Computed values

MgCdIn4O8 (F-43m) by PBEsol+D3 -> electron effective mass 0.18 m_e
arsenic tritelluride (As₂Te₃), 2D form, +1.2% equibiaxial in-plane strain by PBE -> electron effective mass 0.10 m_e
Mg₂CdZn₂S₅ (Imm2, No. 44) by PBEsol -> electron effective mass 0.20 m_e
BaSrZn₂O₂S₂ (Amm2, No. 38), under biaxial strain of -2.25% in the (001) plane by r2SCAN+rVV10 -> electron effective mass 0.44 m_e
YLuTa₂O₈ (C2, No. 5) by r2SCAN (remark: doubtful) -> electron effective mass 1.42 m_e
AgMg₂GaSe₄ (Pmn2₁, No. 31) by r2SCAN -> electron effective mass 0.18 m_e
HfZr2TiO8 (Pm), -1% uniaxial strain along [001] by LDA -> electron effective mass 1.01 m_e
InGa3N4 (P3m1), -1.6% uniaxial strain along [0001] by PBE -> electron effective mass 0.10 m_e
Al₂TaNbN₄O₂ (P1, No. 1) by LDA -> electron effective mass 3.04 m_e
germanium(IV) nitride (Ge₃N₄) (P31c, No. 159) by AM05 -> electron effective mass 0.24 m_e
TeMoO₆ (P4/mbm, No. 127), external pressure of 20 GPa by PBEsol (remark: doubtful) -> electron effective mass 0.14 m_e
lithium metagermanate (Li₂GeO₃) (Cmc2₁, No. 36) by PBEsol -> electron effective mass 0.52 m_e
cuprous sulfide (Cu₂S) (P4₃2₁2, No. 96) by r2SCAN -> electron effective mass 0.28 m_e
4H-silicon carbide by LDA -> electron effective mass 0.35 m_e [measured: electron mass 0.36 m_e (4H, conductivity)]
In₂GaAlO₆ (Cm, No. 8), +2% biaxial strain parallel to (001), zero out-of-plane strain by PBEsol -> electron effective mass 0.20 m_e
HgZn2S3 (P3m1), +0.5% biaxial strain in the (0001) plane by PBEsol -> electron effective mass 0.10 m_e
Sc4Al3N7 (R-3m) by r2SCAN -> electron effective mass 0.39 m_e
ZrGeSi₂O₈ (P3, No. 143), external pressure of 8 GPa by GLLB-SC -> electron effective mass 0.68 m_e
InAl₅P₆ (Cm, No. 8), -1% [010] uniaxial strain by PBE (remark: doubtful) -> electron effective mass 0.35 m_e
In4AlP5 (Cm), -2.25% uniaxial strain along [010] by PBEsol+D3(BJ) -> electron effective mass 0.10 m_e
NaAuC₂N₂ (R3̄, No. 148) by r2SCAN -> electron effective mass 0.27 m_e
ilmenite-type magnesium metatitanate, -3% [112̄0] uniaxial strain by PBEsol (remark: doubtful: the k-points may have missed a band edge, or a crossing of bands) -> electron effective mass 3.42 m_e
ZrPtGe (F-43m) by GLLB-SC -> electron effective mass 0.91 m_e
HfSnZr₂O₆Se₂ (Fmm2, No. 42) by PBEsol -> electron effective mass 0.38 m_e